Calculated properties

AgAuZr [No. 107] / RPA@r²SCAN / ΔHf: -0.34 eV per atom
ZnVCaF6 [No. 149] / PBEsol+DMFT / highest long-lived on-site d-electron moment in the paramagnetic (PM) phase: 2.994 Bohr magnetons / instantaneous d-shell moment (maximum over sites): 3.020 Bohr magnetons
LiO2Cl [No. 15] / PBEsol+D3 / ΔHf: -1.04 eV per atom
Zn6Pd3ZrHf2 [No. 44] / DFT-r2SCAN / ΔHf: -0.45 eV per atom
ScIrRhGa [I-4m2] / DFT-PBEsol / density of states within about 0.4 eV of the Fermi energy: 0.243 states/eV per atom
NiRh2YB [No. 123] / DFT-PBEsol / density of states within about 0.2 eV of the Fermi energy: 0.066 states/eV per atom / G_VRH: 86.02 GPa / E_VRH: 224.4 GPa / elastic constant C11: 361.9 GPa / elastic constant C12: 121.0 GPa / elastic constant C13: 107.8 GPa
InScGaB2N5 [Cm] / DFT-PBEsol / calculated Eg^dir: 1.503 eV
LaNa2O6I [No. 148], (11-20) biaxial strain, ε = -2% / HSE06+BSE (remark: doubtful) / binding energy of the lowest zero-momentum exciton: 1.660 eV / refractive index n at 589 nm with electron-hole interaction: 1.907
NaK2RbBr4 [No. 10] / DFT (LDA) / volume: 31.8 A^3/atom
Si7C [No. 115] / rMS-RPBEl / density of states within about 0.2 eV of the Fermi energy: 0.028 states/eV per atom
K2CsF3 [No. 164] / DFT-HSE06 / volume: 22.0 A^3/atom
Cu2SnS3 [Cc], -1% uniaxial strain along [001] / HISS / calculated Eg^dir: 1.418 eV / E(ε) − E(0): 0.560 meV/atom / axial stress under uniaxial loading (tensile positive): -0.883 GPa
CoV [Pm-3m] / r²SCAN-L / density of states within about 0.4 eV of the Fermi energy: 0.868 states/eV per atom / spin polarisation near the Fermi level: 71.27 % / largest on-site spin moment: 1.330 Bohr magnetons
Cu5InTe [P4/mmm] / DFT-r2SCAN / intrinsic resistivity at 300 K: 16.0 μΩ-cm
La2OSe2 [No. 72] / TM / volume: 24.0 A^3/atom
BiCdCaK2Sb [No. 24] / DFT-PBEsol / shear sound speed (polycrystalline): 1.652 km/s / elastic Debye temperature θD: 168.0 K
PtPdCd2H8 [No. 12] / DFT-HSE06 / volume: 10.1 A^3/atom
TlPO4 [No. 82] / DFT-HSE06 (remark: doubtful: it relaxed to a cell whose proportions differ from the given one's by over 8%) / me*: 0.76 mₑ
CdHg2Cu2Te5 [R3m] / PET-OMAD-S (machine-learned potential) / ΔHf: -0.06 eV per atom
Pb2Cs2I3Cl2Br [No. 38] / PET-OMat-S (machine-learned potential) / volume: 44.2 A^3/atom
Rb6Au2IBr3 [C2] / DFT-r2SCAN / volume: 43.3 A^3/atom
GaSnSe3 [P-31m] / r²SCAN+rVV10 (remark: doubtful: it includes the strain energy of another functional's geometry) / ΔHf: -0.37 eV per atom
tetragonal scheelite VBiO4, (001) biaxial strain, ε = -2% / DFT-PBEsol / static relative permittivity: 42.5; vs measured: unstrained VBiO4 (monoclinic scheelite): static permittivity = 68 (ceramic, at microwave frequency)
Ba3Se2Te [No. 164] / DFT-PBEsol / bulk modulus: 37 GPa
ZnCd2MgO4 [No. 6] / DFT-r2SCAN / volume: 13.9 A^3/atom
Rb3TeO3F3 [No. 146], keeping the Cs3TeO3F3 lattice / HSE12s+SOC / calculated energy gap: 4.66 eV
BeKP [No. 187] / DFT-PBEsol (remark: without LO-TO splitting) / highest-frequency Γ mode without LO–TO splitting: 613 cm^-1
BaTiSe3 [P4mm] / AM05 / density of states within about 0.2 eV of the Fermi energy: 0.259 states/eV per atom
Ga2Au [No. 15], keeping the AuSn2 lattice / DFT-HSE06 / density of states within about 0.2 eV of the Fermi energy: 0.350 states/eV per atom
HfSe2 [No. 166], biaxially strained by +3% in the (0001) plane, cell otherwise fixed / HSE06+D3 / mean nearest-neighbour distance: 2.686 Å / shortest Se–neighbor distance in the first coordination shell: 2.686 Å / distance from selenium to the furthest atom in its first coordination sphere: 2.686 Å
AlIn4N5 [No. 160], uniaxially strained by -1.5% along [1-100] / DFT-HSE06 / calculated energy gap: 0.94 eV
BiCa4Te2Cl [No. 139] / DFT-PBEsol / elastic constant C33: 67.45 GPa / elastic constant C44: 16.60 GPa / Poisson's ratio (Hill): 0.242 / aggregate compressional wave velocity VP: 3.825 km/s / shear sound speed (polycrystalline): 2.231 km/s / elastic Debye temperature θD: 236.1 K